First-principles data

1. cubic perovskite SrSiO3, selenium incorporated on the oxygen sublattice (Se(O)), 1 out of 24: r²SCAN+D3(BJ) substitution energy 7.5 eV
2. Cs2GeSe4 in C2/m, No. 12, rubidium incorporated on the cesium sublattice (Rb(Cs)) (site 2 of 2), 1 out of 12: PBEsol substitution energy 0.2 eV
3. Sn2Ge9Si in P3m1, No. 156, antimony incorporated on the germanium sublattice (Sb(Ge)) (site 7 of 9), 1 out of 36: PBEsol (remark: doubtful) substitution energy 0.4 eV
4. SrGaSiH in P3m1, No. 156, germanium incorporated on the gallium sublattice (Ge(Ga)), 1 out of 9: SevenNet-0 (machine-learned potential) substitution energy 0.3 eV
5. spinel Mg2GeO4, beryllium incorporated on the magnesium sublattice (Be(Mg)), 1 out of 8: PBEsol substitution energy 1.4 eV
6. Ta3TiVC5 in R3m, No. 160, hafnium incorporated on the tantalum sublattice (Hf(Ta)) (site 3 of 3), 1 out of 12: r²SCAN (remark: doubtful: the cells may differ in a second way, such as a distortion that only some of them made, so their differences needn't come from the stated change) substitution energy -0.8 eV
7. Sc4IrBi2 in C2/c, No. 15, copper incorporated on the iridium sublattice (Cu(Ir)), 1 out of 4: SevenNet-l3i5 (machine-learned potential) substitution energy 1.7 eV
8. arsenopyrite-type IrN2, strontium incorporated on the iridium sublattice (Sr(Ir)), 1 out of 12: OFR2 (remark: doubtful: it includes the strain energy of another functional's geometry) substitution energy 1.4 eV
9. ZrTiMoCu in F-43m, No. 216, chromium incorporated on the titanium sublattice (Cr(Ti)), 1 out of 8: HSE06 (remark: doubtful: it includes the strain energy of another functional's geometry) substitution energy 1.2 eV
10. 2H-WS2 in P63/mmc, Sn substituting for W, 1 in 8: r²SCAN+D3(BJ) substitution energy 5.4 eV
11. Pb3Sn3S4Se2 in P-1, No. 2, aluminum incorporated on the tin sublattice (Al(Sn)) (next to 3 S and 3 Se), 1 out of 9: HSE06 (remark: doubtful: it includes the strain energy of another functional's geometry) substitution energy -0.5 eV
12. VSe in Cmcm, Pt substituting for V, 1 in 16: PET-OMat-S (machine-learned potential) (remark: doubtful) substitution energy 1.1 eV
13. D019 MoCo3, niobium incorporated on the cobalt sublattice (Nb(Co)), 1 out of 18: r²SCAN substitution energy 0.8 eV
14. beta-Nb2C in P-31m, W substituting for Nb, 1 in 18: r²SCAN substitution energy 0.5 eV
15. NbSnPtS6 in P3m1, No. 156, tantalum incorporated on the platinum sublattice (Ta(Pt)), 1 out of 4: r²SCAN+rVV10 substitution energy -1.3 eV
16. γ-CaSO4 in P6422, No. 181, vanadium incorporated on the sulfur sublattice, 1 out of 6: HSE06 substitution energy 0.2 eV
17. SrPdGe3 in I4mm, No. 107, cadmium incorporated on the palladium sublattice (Cd(Pd)), 1 out of 5: HSE06 substitution energy 1.9 eV
18. Pd3Ni5Ge4 in Pm, No. 6, copper incorporated on the palladium sublattice (Cu(Pd)) (site 1 of 3), 1 out of 6: PET-MAD-S 1.6 (machine-learned potential) substitution energy 0.9 eV
19. CsSrCO3F in Amm2, No. 38, potassium incorporated on the strontium sublattice (K(Sr)), 1 out of 4: PET-OMat-S (machine-learned potential) substitution energy 4.0 eV
20. InGa4AlP6 in Pmm2, B substituting for Ga (site 2 of 4), 1 in 8: SevenNet-l3i5 (machine-learned potential) substitution energy 1.1 eV
21. B4PAsSb2 in Pmm2, No. 25, sulfur incorporated on the arsenic sublattice (S(As)), 1 out of 8: PET-OMAD-S+D3(BJ) (machine-learned potential) substitution energy 0.4 eV
22. WMoS3Se, Sb substituting for Se in a sheet, 1 in 6: HSE06 (remark: doubtful: the cell isn't fully relaxed) substitution energy 2.4 eV
23. Mg4Ag3In in P4/mmm, Ga substituting for In, 1 in 4: r²SCAN substitution energy 0.0 eV
24. Y3GeTe2 in C2/m, Sc substituting for Y (site 2 of 2), 1 in 18: PET-MAD-S 1.6 (machine-learned potential) substitution energy 0.6 eV